Calculated properties

Task: estimate the PBE result for TaScO4 (C2/c).
Answer: calculated minimum direct band gap 3.916 eV

Task: estimate the PBE result for Ta2Hg2O7 (Fd-3m).
Answer: calculated minimum direct band gap 1.282 eV